Calculated properties

Formula & Space group & Case & Theory & Remark & Result \\
\hline
ordered Hf$_{0.5}$Zr$_{0.5}$O$_{2}$ & No. 7 & $\mathrm{La_{Hf}}$-$\mathrm{H_{i}}$ pair, polar orthorhombic phase, Hf and Zr in alternate (001) planes, charge +1, spin 1/2, about C1 symmetry, nucleus: O with 1 O at 2.07 Å, 2 Hf at 2.20 to 2.25 Å and 2 Zr at 2.20 to 2.35 Å, 2.07 Å from the atom with the most spin & DD-PBE0 on HSE06 geometries & a lower, rearranged state exists & isotropic hyperfine parameter a for ¹⁷O -67.1 MHz; electron–nuclear dipolar coupling constant T for ¹⁷O (A∥ = A$_{iso}$ + 2T) -66.2 MHz; ¹⁷O C$_{Q}$ -6.38 MHz; site spin magnetisation (Voronoi-cell integration) 0.404 electrons \\
4H-SiC & - & $\mathrm{Ti_{Si}}$-$\mathrm{H_{i}}$ pair, quasi-cubic Si site, spin moment 0 μB in charge state +1 and 1 μB in charge state 0 & HSE06 & one charge is never the lowest (negative U); such barriers missed their lab check, and real ones can be far lower & Marcus barrier for conduction-band electron capture by the +1 charge state 0.06 eV \\
borophosphosilicate glass (BPSG) with 3 B and 2 P atoms per 14 Si atoms (Si$_{28}$B$_{6}$P$_{4}$O$_{75}$ cell) & - & reaction Si-O + CH3OH → Si-OCH3 + H-O of one molecule with one Si-O bond, at one 1.64 Å bond selected for low product energy, attacked Si coordinated by 4 O, leaving O by 1 P and 1 Si, Si–O–P angle 137° & transition-state theory on r²SCAN+rVV10 & not checked against measurements; the glass is a bond-switching model; no tunnelling or back reaction & pre-exponential factor including the ZPE term at 25 °C (log10 of the value in s⁻¹) 12.0; base-10 logarithm of the unimolecular rate constant in s⁻¹ for reaction of the pre-reactive complex at 400 °C 1.8; log10(r/s⁻¹) for the per-bond rate r at 400 °C and an equilibrium gas pressure of 1 bar -1.6; pre-exponential factor including the ZPE term at 400 °C (log10 of the value in s⁻¹) 11.5; base-10 logarithm of the unimolecular rate constant in s⁻¹ for reaction of the pre-reactive complex at 900 °C 5.7; log10(r/s⁻¹) for the per-bond rate r at 900 °C and an equilibrium gas pressure of 1 bar 0.8 \\
Zr at the Σ7 (321)[-111] symmetric tilt grain boundary in fcc Rh & - & one solute atom per 0.81 nm² & r²SCAN & not checked against measurements; the host has moments that may be an artifact & ΔE$_{seg}$,FS from substitutional bulk Rh, solute in as-cleaved position, negative if bound -0.43 eV \\
cubic diamond (C) & - & vanadium on a lattice site, charge 0, spin 1/2, about D2d symmetry, nucleus: V with 12 C at 1.81 to 2.58 Å, part of the defect and with the most spin & PBEsol on HSE06 geometries & transition-metal guests' couplings missed their lab check; not a gapped ground state in this method; the orbital term is left out, and may be large & dipolar ⁵¹V hyperfine coupling T (A∥ = a$_{iso}$ + 2T) -52.0 MHz \\
CH$_{2}$C(CH$_{2}$)NC on nickel-terminated δ-Ni$_{2}$Si(100) (axes b < a < c) with a pre-existing SiCl coverage of 8.6 per nm² & - & simulation cell of 1.05 nm² in the surface plane & rev-vdW-DF2 & this method missed its lab check on clean surfaces; the layer has a lower arrangement that the search missed & ΔE$_{f}$ (vs. CH$_{4}$(g), NH$_{3}$(g), H$_{2}$(g)) 8.29 eV \\
hydroxylated wurtzite ZnO(0001) surface with 5.6 OH per nm² in bridge sites & - & surface Zn atom (bonded to 4 O, and to O of the adsorbate; 1.1 Å below the adsorbate-free surface's top heavy atom) beside adsorbed atomic O, surface coverage 0.92 nm⁻² & PBEsol ΔSCF on r²SCAN+rVV10 geometries & the slab has an unscreened polarization field; the slab's own field lowers the top's lines by roughly 0.2 eV against the substrate's; its calibration, in a metal, may not carry over; a bond of the surface opens & Zn 2p3/2 core ionization energy (relative to the vacuum level of the surface with no adsorbate, calibrated using one experimental peak) 1024.27 eV \\
Pt & No. 225 & non-close-packed step running along [11$\bar{2}$] on the (111) surface, obtained from the unreconstructed stepped (243) surface with single-layer steps and 8.3 Å terraces & RPBE on rescaled PBEsol geometries & the same calculation in r2SCAN+rVV10 missed its lab check & step formation energy E$_{step}$ per unit cell along the step 559 meV; step line energy 114.4 meV/Å \\
loss of one H atom from adsorbed NH$_{3}$ to the Ru(0001) surface, leaving NH$_{2}$* and H*, at a CO precoverage of 9.8 per nm² & - & simulation cell of 1.02 nm² in the surface plane & optB88-vdW//rev-vdW-DF2 & the same calculation in rev-vdW-DF2 missed its lab check on clean surfaces' barriers; any barrier to entering the layer is left out & apparent activation energy relative to the gas-phase reactant 0.06 eV \\
bond scission in Si$_{2}$H$_{6}$* yielding SiH$_{3}$SiH$_{2}$* + H* on Si-terminated TaSi$_{2}$(10$\bar{1}$2) after adsorption of an additional 11.8 Si atoms nm⁻² & - & simulation cell of 1.53 nm² in the surface plane & RPBE//rev-vdW-DF2 & not checked against measurements & surface reaction energy ΔE, each adsorbate in its own cell -1.30 eV \\
amorphous indium gallium oxide (In:Ga = 1:1 in atomic ratio) with interstitial hydrogen & - & per-site values, averaged & HSE06 (relaxed in HSE06) + transition-state theory with r²SCAN prefactors & a learned potential made the glass; not checked against measurements; leaves out hops that are too fast for the theory, which lowers the mean & log10 proton-transfer rate constant (s⁻¹) at 400 °C, O–H···O → O···H–O, lowest-barrier hop, q = +1 8.0 \\
Pt-Al compound Pt$_{2}$Al$_{3}$ & No. 164 & $\mathrm{O_{i}}$-$\mathrm{v_{Al}}$ pair, one Al removed from the 2d site & r²SCAN & not checked against measurements; a lower pair with a displaced host atom isn't counted; only metastable, as the same atoms are lower as a pair & E$_{f}$ − E$_{f}$,min for O sites, Pt-rich limit bounded by zero native defect formation energy 0.90 eV; E$_{f}$ − E$_{f}$,min for O sites, Al-rich limit bounded by zero native defect formation energy 4.62 eV; formation energy relative to the most stable O site, at the midpoint of the chemical potential range 2.45 eV \\